First-principles data

| compound | symmetry | functional | me* [m₀] |
|---|---|---|---|
| BeMg3Te3S | Cm | v2-sregTM | 0.44 |